Calculated properties

compound & symmetry & case & theory & ΔE_sub [eV] \\
\hline
Hf₅Ge₃ & P6₃/mcm & indium replacing hafnium (In_Hf) (8-fold site), substitution level 1/20 & GGA-PBEsol & 2.21 \\
WMn2Si & P4/mmm & Ga substituting for Si, 1 in 8 & HSE & 1.50 \\
Ag₂HfCl₆ & - & lead replacing silver (Pb_Ag) in a sheet, substitution level 1/8 & PET-OMat-S+D3(BJ) (machine-learned potential) & -0.65 \\
CuPS₃ & P4₂/mnm & antimony replacing phosphorus (Sb_P), substitution level 1/8 & GGA-PBEsol & 1.02 \\